DFT results

[HSE06+D3(BJ)] In₄Se₃S in R3m, no. 160, +1% [112̄0] uniaxial strain, lateral dimensions fixed: lowest zone-centre optic mode frequency (negative when imaginary) = 22.35 cm⁻¹